First-principles data

crystal  symmetry  case  functional  remark  result  experimental value
NiB (110)  I4$_{1}$/amd, tetragonal  4.1 Å thick layer  hybrid DFT (HSE06)  -  theoretical bandgap 0.00 eV  bulk NiB (Cmcm): band gap 0 eV (metallic, no gap)
Sr2Ca3LaTe6  C2/m  K substituting for Sr, 1 in 6  DFT (r2SCAN)  -  DOS near E$_{F}$ (about ±0.4 eV) 0.235 states/eV per atom  -
Sr$_{6}$N$_{2}$OF$_{3}$  C2/m, monoclinic  neutral Cu interstitial, 36-site supercell  SCAN+rVV10  doubtful: the average over energy may be far from the value at the Fermi level itself, and can even change the other way  DOS near E$_{F}$ (about ±0.4 eV) 0.116 states/eV per atom  -
chalcopyrite CuAlS$_{2}$  -  Cr substituting for Cu, 1/10 substitution  SevenNet-l3i5 (machine-learned potential)  -  substitution energy 0.92 eV  -
GdScGe  I4/mmm, tetragonal  -  PBEsol+SOC  -  DOS near E$_{F}$ (about ±0.2 eV) 0.899 states/eV per atom; highest spin magnetic moment among all atomic sites 6.945 μ_B; largest magnitude of the atomic orbital moment μ$_{L}$ 0.035 μ_B  -
nevskite (BiSe)  -  Ag substituting for Bi (site 2 of 3), 1/18 substitution  optB86b-vdW  doubtful: it includes the strain energy of another functional's geometry  substitution energy 0.85 eV  -
InSbSe  Pm, monoclinic  ultrathin sheet, 1L  HSE06+D3  doubtful  EA 3.59 eV  -
CaLaCuGa  -  thin (110)-oriented layer, thickness ~10 Å, Sr replacing the outermost Ca atoms  HISS  -  theoretical bandgap 0.00 eV  -
Mg$_{2}$RuH$_{6}$  Fm$\bar{3}$m, cubic  -  hybrid DFT (HSE06)  -  theoretical direct band gap 4.541 eV  -
Ta$_{4}$PdIr$_{11}$  Amm2, orthorhombic  small pair separation  HSE12s  -  DOS near E$_{F}$ (about ±0.4 eV) 0.281 states/eV per atom  -
InGaNAs (11$\bar{2}$0)  R3m, rhombohedral  5.6 Å thick layer  HISS  -  theoretical bandgap 1.20 eV  -
BaMg$_{5}$Al$_{2}$  Immm, orthorhombic  Zn substituting for Al, 1/16 substitution  DFT (r2SCAN)  -  substitution energy -0.06 eV  -
NiAgCu$_{2}$  R$\bar{3}$m, rhombohedral  -  DFT (r2SCAN)  -  c$_{13}$ 98.59 GPa; c$_{33}$ 249.4 GPa; c$_{44}$ 42.62 GPa; VRH Poisson's ratio 0.346; v$_{L}$ (polycrystal) 4.825 km s⁻¹; transverse wave speed c$_{T}$ in a polycrystalline solid 2.342 km s⁻¹  -
Ti2Fe  I4/mmm  (110) surface, 12.5 Å film  DFT (PBEsol)  -  surface energy per unit area 2.12 J/m²  -
InI$_{2}$  -  thin (001)-oriented layer, thickness ~11 Å, Br replacing the outermost I atoms  DFT (PBEsol)  -  VBM depth below vacuum 6.10 eV  -
AgCu$_{2}$Al (100)  Pmmn, orthorhombic  8.6 Å thick layer  EAM (force field)  -  surface energy per unit area 1.23 J/m²  -
Cu2CdSiS4  Pmn21  -  r2SCAN0  -  theoretical largest energy gap near the Fermi level 3.340 eV; theoretical energy gap between occupied and unoccupied states 3.340 eV  band gap 2.45 eV (orthorhombic)
ordered Ta$_{0.5}$Nb$_{0.5}$W$_{3}$  P4/mmm, tetragonal  neutral Ta on the Nb site, 32-site supercell  DFT (r2SCAN)  -  mean outward NN displacement Δr around the defect 0.003 angstrom; maximum change in position of a host atom 0.004 angstrom  -
Nb$_{5}$S$_{2}$  I4/mmm, tetragonal  neutral O interstitial, 35-site supercell  DFT (PBEsol)  -  DOS near E$_{F}$ (about ±0.4 eV) 0.651 states/eV per atom  -
Cd$_{4}$AsSe$_{2}$I (100)  I$\bar{4}$2m, tetragonal  9.3 Å thick layer  DFT (r2SCAN)  -  EA 3.78 eV  -
Ni$_{2}$Al$_{2}$Se$_{5}$  P$\bar{3}$m1, trigonal  ultrathin sheet, 1L  DFT (LDA)  not the ground state; doubtful  theoretical bandgap 0.00 eV  -
LaAl2Si2  Fmmm  -  DFT (r2SCAN)  -  theoretical bandgap 0.00 eV  -
Rb$_{5}$NaO$_{2}$Te  P4/mmm, tetragonal  neutral Rb-site vacancy (14-fold site), 36-site supercell  N12  -  M$_{tot}$ per cell 1 μ_B; highest spin magnetic moment among all atomic sites 0.161 μ_B  -
ZnSi$_{3}$O$_{7}$  Cc, monoclinic  neutral Zn-site vacancy, 44-site supercell  r2SCAN+rVV10  -  M$_{tot}$ per cell 2 μ_B; highest spin magnetic moment among all atomic sites 0.693 μ_B  -